{"formula": "polar tetragonal (P4mm) PbZr₀.₅Ti₀.₅O₃(001) slab between the (001) faces of two short-circuited rhodium electrodes", "case": "17 cation planes thick, ending in PbO, ordered alloy, fcc Rh strained to fit the film, single domain, at the interface that the polarization points away from", "xc": "r²SCAN+rVV10", "remark": "not checked against measurements; the electrode is strained by up to 6.0%; an interface reacted", "areal density of contacts from the film's O to the electrode's Rh [per nm²]": 15.7, "shortest length of contacts from the film's O to the electrode's Rh [Å]": 1.95, "mean length of contacts from the film's O to the electrode's Rh [Å]": 2.14, "areal density of contacts from the film's Pb to the electrode's Rh [per nm²]": 12.6, "shortest length of contacts from the film's Pb to the electrode's Rh [Å]": 3.01, "mean length of contacts from the film's Pb to the electrode's Rh [Å]": 3.03}